Calculated properties

## O-decorated asymmetric Σ75 (3 -4 0)/(2 -11 10) GB (52.2°) in fcc Rh, lowest arrangement found, 3.69 solute atoms per nm²
PBEsol + Landauer transport results
remark: the same calculation in r2SCAN missed its lab check on pure metals' clean boundaries; the solute changed the boundary's structure; a lower structure may exist
specific resistance added to the clean boundary's: 0.068 fΩ m²
specific resistance: 0.491 fΩ m²
mean electron reflection probability (incident from the (3 -4 0) grain): 53.5 %
mean electron reflection probability (incident from the (2 -11 10) grain): 52.9 %
Landauer conductance per area: 1.083 ×10¹⁵ S/m²

## orthorhombic germanium selenide, Ga_{Ge} defect
r²SCAN+rVV10 with HSE06 band edges results
remark: a charge may not be stable; this method missed its lab check on levels
zero phonon line (electron capture at charge 0): 0.91 eV
relaxation energy (electron capture at charge 0): 0.34 eV
mean phonon energy (electron capture at charge 0): 21 meV
lower bound on the Huang Rhys factor (electron capture at charge 0): 16.1
classical barrier to nonradiative capture (electron capture at charge 0): 0.24 eV
emission width at 300 K (electron capture at charge 0): 0.32 eV

## homonuclear pair of neutral rubidium atoms in isolation, lowest electronic state found, relative to the separate atoms
scalar-relativistic Hartree-Fock results
remark: not checked against measurements
interaction energy (2.2 Å apart): 5.597 eV
interaction energy (2.4 Å apart): 3.400 eV
interaction energy (2.6 Å apart): 2.165 eV
interaction energy (2.8 Å apart): 1.455 eV
interaction energy (3 Å apart): 1.016 eV
interaction energy (3.25 Å apart): 0.662 eV

## amorphous phase of InGaZnO4 (270 K/ps quench), O atom (bonded to 2 In, 1 Ga and 1 Zn; 2.55 Å from the defect) at an O vacancy (charge +2; the missing O was bonded to 1 In, 2 Ga and 1 Zn; nearest metals Ga at 2.1 Å, In at 2.2 Å, Ga at 2.3 Å, Zn at 2.4 Å and Ga at 3.6 Å)
HSE06 on r²SCAN geometries results
remark: such values missed their lab check; a learned potential made the glass
quadrupole coupling C_Q of ¹⁷O: 1.65 MHz

## Chevrel LiMo6Se8, r2SCAN structure
LAK + Boltzmann transport with a constant mean free path results
remark: not checked against measurements
transverse orbital magnetoresistance Δρ/ρ (averaged over three axes, with field times mean free path at 100 T nm): 1.4 %
transverse orbital magnetoresistance Δρ/ρ (averaged over three axes, with field times mean free path at 1000 T nm): 46 %
longitudinal orbital magnetoresistance Δρ/ρ (averaged over three axes, with field times mean free path at 100 T nm): 0.80 %
longitudinal orbital magnetoresistance Δρ/ρ (averaged over three axes, with field times mean free path at 1000 T nm): 20 %

## tetragonal GeSi3 (P-4m2, #115), Ta_{i} defect, an ordered alloy
HSE06 results
remark: a lower state may be missing; this method missed its lab check on levels
zero phonon line (hole capture at charge 0): 0.50 eV
relaxation energy (hole capture at charge 0): 0.08 eV
emission peak if radiative (hole capture at charge 0): 0.42 eV
emission width at 300 K (hole capture at charge 0): 0.15 eV

## amorphous phase of In-Ga-Zn-O with 2:1:2 cation stoichiometry, In atom (bonded to 6 O; 3.86 Å from the defect) at interstitial H (charge +1; as a hydroxyl; nearest metals Zn at 2.5 Å, Zn at 2.5 Å, Zn at 2.5 Å, In at 2.6 Å and In at 2.7 Å)
HSE06 on r²SCAN geometries results
remark: such values missed their lab check, which had only other elements; a learned potential made the glass; the structure isn't a minimum in HSE06
quadrupole coupling C_Q of ¹¹⁵In: 365 MHz

## clean Ag(111) surface after uptake of 1.2 I atoms/nm², removal of one surface atom as Ag(g), 0.86 nm² cell
rev-vdW-DF2//r²SCAN+rVV10 results
remark: not checked against measurements; an upper bound
removal energy (at the easiest site found, with any ligands taken from the surface): 3.08 eV

## the aqueous equilibrium [Cu(C6H5O7)(H2O)3]⁻ ⇌ [Cu(C6H5O7)(OH)(H2O)]²⁻ + H2O + H⁺, ligand, in any protonation state: citrate
ωB97M-V/C-PCM//B3LYP-D4 with no outer waters and a literature proton hydration energy results
remark: the same calculation in ωB97M-V/SMD missed its lab check
pKa at 25 °C: 8.2

## layered hexagonal Al0.75Sc0.25N doped with 4.17 cat% Y, held flat, stress-free, one quasi-random Al34Sc12Y2N48 cell
r²SCAN+rVV10 results
effective coordination number of Al: 4.5
mean bond length of Al: 1.973 Å
effective coordination number of Sc: 4.8
mean bond length of Sc: 2.109 Å
effective coordination number of Y: 4.9
mean bond length of Y: 2.199 Å

## amorphous phase of In-Ga-Zn-O with 1:1:2 cation stoichiometry, O atom (bonded to 1 In, 1 Ga and 1 Zn; 2.73 Å from the defect) at interstitial H (charge +1; as a hydroxyl; nearest metals Zn at 2.2 Å, Zn at 2.5 Å, In at 2.6 Å, In at 2.8 Å and In at 2.8 Å)
r2SCAN results
remark: not checked against measurements; a learned potential made the glass; without the cell's charged background, about 0.2 eV higher per unit of positive charge; with the core hole its sign may differ
initial-state O 1s binding-energy shift (relative to its element's mean in the defect-free film): -0.59 eV
initial-state O 1s binding-energy shift (relative to the same atom without the defect): 0.11 eV

## hexagonal WAl5 (P6322, #182)
rev-vdW-DF2 results
formation energy: -0.2 eV/atom

## dissociation of RuO(chd)* into RuO* and chd* on Ru(0001), chd: 1,3-cyclohexadiene
r²SCAN+rVV10//rev-vdW-DF2 results
remark: the same calculation in rev-vdW-DF2 missed its lab check; the barrier may be far too high, as the path may not begin at the reactant's lowest pose; only an estimate, as no saddle converged
activation barrier from the adsorbed reactant: 1.70 eV

## aqueous Si etch reaction in which HF aided by acetic acid cleaves the Si-Si bond of the model cluster Si(SiH3)F2-SiH3, 3 further explicit waters, etchant at 1 mol/L, its parts already together, an alternative to the lowest path found, associative path
ωB97M-V/SMD//B3LYP-D4 results
remark: this method missed its lab check
Gibbs energy barrier at 25 °C (largest rise from the reactants or any minimum reached first): 77.0 kJ/mol

## pristine W(110), reaction HfCp(NMe2)3 → C11H22HfN3* + H* (by C-H scission; HfCp(NMe2)3 = (cyclopentadienyl)tris(dimethylamido)hafnium) at a full inhibitor layer of ethanethiol (bound by EtSH → C2H5S* + ½ H2; 6.1 per nm²), less one molecule per cell,, 1.48 nm² cell, gas at 10 Pa
transition-state theory on optB88-vdW//r²SCAN+rVV10 results
remark: not checked against measurements; a product has no bond to the surface, and might desorb; with estimated vibrations
log10 of the reverse rate constant in s⁻¹ (250 °C): 8.5

## TiN(111), with a full layer of F in the places of the next N, reaction F* + SiMe3(NMe2) → NMe2* + SiMe3F (SiMe3(NMe2) = (dimethylamino)trimethylsilane), 0.93 nm² cell
rev-vdW-DF2//r²SCAN+rVV10 results
remark: r2SCAN+rVV10 missed its lab check on barriers; a higher saddle may lie on the way; a structure isn't fully relaxed
activation barrier (from the adsorbed state): 3.07 eV
transition-state energy (relative to the separated reactants): 2.65 eV

## bare α-Al2O3(0001), ordered monolayer of the carboxylic acid C11H5F17O2 (R-COOH → RCOO* + H*, R = 1H,1H,2H,2H-perfluorodecyl, H* on a surface anion), 2.56 molecules per nm², 1 per cell
rev-vdW-DF2 results
remark: this kind of calculation missed its lab check; such changes were mostly too negative
change in work function on coating (the step in the vacuum level, with no band bending): 0.37 eV

## bare Co(0001), ordered monolayer of the phosphonic acid C11H25O3P (R-PO(OH)2 → RPO3H* + ½ H2, R = undecyl), 3.17 molecules per nm², 1 per cell
BEEF-vdW on rev-vdW-DF2 geometries results
remark: not checked against measurements; uncertain by about 0.2 μB
change in the ferromagnetic slab's spin moment on coating: 0.1 μB per molecule

## isolated slab of 6 cation layers cleaved from bulk rutile SnO2 (P42/mnm) along the (100) plane, 2×1 cell, with 2 NH3 taken up on each face per 30 Å² cell
r²SCAN on r²SCAN+rVV10 geometries results
remark: not checked against measurements
surface energy (mean of both faces, relative to the crystal and free NH3 at 0 K): 0.1 J/m2
energy relative to the bulk rutile (P42/mnm) phase and free NH3 at 0 K: 16.9 meV per cation
energy change from the bare film (per NH3 taken up, negative if favorable): -1.327 eV

## 3C polytype of SiC (F-43m) with arsenic substituting for 6.25% of the carbon at a dopant density of 3.0×10²¹ cm⁻³, periodic array of neutral dopants, at the undoped r2SCAN lattice, no spin-orbit coupling
r2SCAN results
remark: not checked against measurements; the Fermi level is uncertain
Fermi level above the conduction band edge: 0.814 eV

## coincidence interface of Si-terminated NiSi2(111) with Si-terminated 3C-SiC(111), matched at 9:13 surface cells, rotated by 13.9°, SiC strained by 2.9% and 2.9%
RPBE results
remark: not checked against measurements; an idealized interface
work of cleaving inside the NiSi2, leaving its interfacial layer attached: 1.73 J/m²

## the reaction Al(Me-amd)Cl* → Al(Me-amd)* + Cl* on Al-terminated RuAl(100), Me-amd: N,N'-dimethylacetamidinate
harmonic transition-state theory on optB88-vdW//rev-vdW-DF2 results
remark: the same calculation in rev-vdW-DF2 missed its lab check on barriers
log10 of the forward rate constant in s⁻¹ (200 °C): 7.0
log10 of the forward rate constant in s⁻¹ (300 °C): 8.2
log10 of the forward rate constant in s⁻¹ (400 °C): 9.0
log10 of the backward rate constant in s⁻¹ (300 °C, per site at unit coverages): 9.4

## fluorine incorporated in place of oxygen in an amorphous In-Zn-O network (In-to-Zn ratio of 1 to 3), at an O site originally bonded to Zn at 1.99 Å, Zn at 2.02 Å, In at 2.13 Å, In at 2.30 Å
HISS results
remark: a learned potential made the glass; not checked against measurements; one site in one model
reaction energy of filling the O vacancy (negative if favourable) (from ½F2, charge 0 when empty and +1 when filled, Fermi level at the conduction band minimum): -4.09 eV
reaction energy of filling the O vacancy (negative if favourable) (from ½F2, charge +2 when empty and +1 when filled, Fermi level at the conduction band minimum): -4.33 eV

## the reaction MoO2Cl2* → MoOCl2* + O* on Mo/Si-terminated tetragonal MoSi2(110)
r²SCAN+rVV10//rev-vdW-DF2 results
remark: the same calculation in rev-vdW-DF2 missed its lab check; it probably has a faster way to split
activation barrier from the adsorbed reactant: 0.31 eV
energy of the transition state relative to the gas-phase reactant: -3.62 eV